Pt2Ni2GeSi (space group P4mm) / MACE-MPA-0 (machine-learned potential) (remark: without LO-TO splitting) / highest Γ-point phonon frequency 397 cm⁻¹